adsorbate-free Ta (110) facet, surface Ta atom (bonded to 10 Ta, and to Si of the adsorbate; level with the adsorbate-free surface's top heavy atom) beside reacted SiHMe3 (split into C3H9Si (on Ta) and H (on Ta)), adsorbate coverage of 0.81 per nm² by r2SCAN ΔSCF on r2SCAN+rVV10 geometries (remark: its lab check passed, but had no case like this; other products may be lower) → core-level Ta 4f7/2 binding energy (from the Fermi level, calibrated to one measured line) 21.91 eV, core-level Ta 4f7/2 binding-energy shift (relative to the substrate's own line) 0.34 eV, initial-state part of the Ta 4f7/2 shift (relative to the substrate's own line) 0.41 eV, final-state (screening) part of the Ta 4f7/2 shift (relative to the substrate's own line) -0.07 eV